First-principles data

Crystal & Symmetry & System & Method & Remark & Result \\
\hline
diamond cubic Si & Fd-3m & Ge on Si's site next to Se on Si's site, charge +1, spin 1/2, about C3v symmetry, nucleus: Ge with 3 Si at 2.37 to 2.38 Å and 1 Se at 2.66 Å, part of the defect and with the most spin & HSE06 & probably depends on the cell's size & Voronoi spin population of the atom 0.142 electrons; site-projected net spin of s character (PAW sphere) 0.005 electrons; p-orbital spin population in the atom's PAW sphere 0.069 electrons \\
monoclinic O2Zr & - & (F_O + Y_Zr) complex, charge -1, spin 1/2, on the O site with 3 Zr at a mean 2.09 Å, about C1 symmetry, nucleus: F with 2 Zr at 2.18 to 2.24 Å, 1 Y at 2.24 Å and 1 O at 2.51 Å, part of the defect, 2.18 Å from the atom with the most spin & PBEsol on HSE06 geometries & - & Voronoi spin population of the atom 0.009 electrons \\